the reaction BH3* + I* → BH2* + HI* on Mo(110) precovered with 6.2 I per nm², 1.12 nm² cell
functional: harmonic transition-state theory on RPBE//rev-vdW-DF2
remark: the barrier may be too high, as the path starts above the reactants' lowest state
log10(kf/s⁻¹) at 200 °C, per site at unit coverages: -3.3
log10(kf/s⁻¹) at 300 °C, per site at unit coverages: -0.2
log10(kf/s⁻¹) at 400 °C, per site at unit coverages: 2.0
log10(k_rev/s⁻¹) at 300 °C, per site at unit coverages: 13.1

scission of surface-bound Rh(CH₂CHCH₂)₂ into surface-bound Rh(CH₂CHCH₂) and CH₂CHCH₂ on Rh(100)
functional: harmonic transition-state theory on rev-vdW-DF2
remark: this method missed its lab check on barriers
decadic logarithm of the forward rate coefficient in s⁻¹ at 200 °C: 10.0
decadic logarithm of the forward rate coefficient in s⁻¹ at 300 °C: 10.5
decadic logarithm of the forward rate coefficient in s⁻¹ at 400 °C: 10.9
log10(k_rev/s⁻¹) at 300 °C, per site at unit coverages: 9.5

reaction Ir(cyclo[CCH₂CH₂CHCHCH₂CH₂CH])(MeCp)* → Ir(MeCp)* + cyclo[CCH₂CH₂CHCHCH₂CH₂CH]* on Ir(100)
functional: harmonic transition-state theory on RPBE//rev-vdW-DF2
remark: an adsorbate's ring lies on the surface, and has nearly left its metal; a much lower path may exist; no saddle, and the path may rise further
decadic logarithm of the forward rate coefficient in s⁻¹ at 200 °C: 3.5
decadic logarithm of the forward rate coefficient in s⁻¹ at 300 °C: 5.3
decadic logarithm of the forward rate coefficient in s⁻¹ at 400 °C: 6.6

Pt(CH₃)₂(CO)₂* ⟶ Pt(CH₂)(CH₃)(CO)₂* + H* on a 15.8 nm⁻² Si-precovered, Si-terminated PtSi(011) surface (b < a < c), in-plane cell area 1.58 nm²
functional: harmonic transition-state theory on rev-vdW-DF2
remark: this method missed its lab check on clean surfaces' barriers; the surface itself rearranges; the search may have missed a lower arrangement of the layer; a lower path, on which other bonds change too, may exist; may be too fast, as any rise to the separated fragments isn't counted
decadic logarithm of the forward rate coefficient in s⁻¹ at 200 °C: -0.9
decadic logarithm of the forward rate coefficient in s⁻¹ at 300 °C: 1.4
decadic logarithm of the forward rate coefficient in s⁻¹ at 400 °C: 3.1
log10 of the reaction probability per gas-surface collision at 300 °C: -7.0

the reaction SiHBr3* → SiHBr2* + Br* on Mo/Si-terminated tetragonal MoSi2(110)
functional: harmonic transition-state theory on optB88-vdW//rev-vdW-DF2
remark: the same calculation in rev-vdW-DF2 missed its lab check on barriers; it probably has a faster way to split; the saddle is mainly another motion than the bond's breaking; further bonds break past the saddle
decadic logarithm of the forward rate coefficient in s⁻¹ at 200 °C: 9.8
decadic logarithm of the forward rate coefficient in s⁻¹ at 300 °C: 10.4
decadic logarithm of the forward rate coefficient in s⁻¹ at 400 °C: 10.8
log10(k_rev/s⁻¹) at 300 °C, per site at unit coverages: 6.6
log10 of the reaction probability per gas-surface collision at 300 °C: 0.0

ZrBr(ad) → Zr(ad) + Br(ad) on the Al-terminated D0₂₃ ZrAl₃(110) slab
functional: harmonic transition-state theory on optB88-vdW//rev-vdW-DF2
remark: the same calculation in rev-vdW-DF2 missed its lab check on barriers
decadic logarithm of the forward rate coefficient in s⁻¹ at 200 °C: 0.4
decadic logarithm of the forward rate coefficient in s⁻¹ at 300 °C: 2.5
decadic logarithm of the forward rate coefficient in s⁻¹ at 400 °C: 4.0
log10(k_rev/s⁻¹) at 300 °C, per site at unit coverages: 9.2

reaction Sc(Me-amd)Cp2* → Sc(cyclo[CCHCHCHCH])(Me-amd)(Cp)* + H* on Al/Sc-terminated Al3Sc(111) precovered with 10.3 Sc per nm², 2.03 nm² cell, Me-amd: N,N'-dimethylacetamidinate
functional: harmonic transition-state theory on RPBE//rev-vdW-DF2
remark: the program warned about an electronic state; an adsorbate's ring lies on the surface, and has nearly left its metal; an adsorbed state may be short-lived; it may split as it lands; the barrier may be far too high, as the path may not begin at the reactant's lowest pose; the surface itself rearranges; the barrier may be far too high, as the top wasn't joined to the reactant; no saddle, as the path falls straight to the products; may be too fast, as any rise to the separated fragments isn't counted
decadic logarithm of the forward rate coefficient in s⁻¹ at 200 °C: 0.9
decadic logarithm of the forward rate coefficient in s⁻¹ at 300 °C: 2.8
decadic logarithm of the forward rate coefficient in s⁻¹ at 400 °C: 4.2

Si₂H₆* splitting into 2 SiH₃* on Si-terminated TaSi₂(101̄2) precovered with 6.5 I per nm², in-plane cell area 1.53 nm²
functional: harmonic transition-state theory on rev-vdW-DF2
remark: this method missed its lab check on clean surfaces' barriers; the surface itself rearranges; an adsorbed state may be short-lived; the layer rearranges into a higher form than its reference, and a lower one may exist; the search may have missed a lower arrangement of the layer; no saddle, and the path may rise further
decadic logarithm of the forward rate coefficient in s⁻¹ at 200 °C: -7.9
decadic logarithm of the forward rate coefficient in s⁻¹ at 300 °C: -4.9
decadic logarithm of the forward rate coefficient in s⁻¹ at 400 °C: -2.8